First-principles data

When Zn_Al at the Σ5(310)[001] STGB in NiAl (CsCl structure) (solute coverage 3.86 atoms/nm²) is calculated with PBEsol + Landauer transport (remark: the same calculation in r2SCAN missed its lab check on pure metals' clean boundaries; may not be converged), the added area-specific resistance vs. the undoped boundary is -0.025 fΩ m², the resistance-area product is 0.531 fΩ m², the mean reflection coefficient for electrons is 34.8 % and the specific Landauer conductance (per unit area) is 0.6554 ×10¹⁵ S/m².